Formula & Space group & Method & Shear modulus [GPa] & Young's modulus [GPa] \\
\hline
orthorhombic ScSCl & Pmmn, No. 59 & r2SCAN+rVV10 & 23 & 56 \\
orthorhombic SrSc$_{2}$O$_{4}$ & Cmcm, No. 63 & r2SCAN meta-GGA & 86 & 217 \\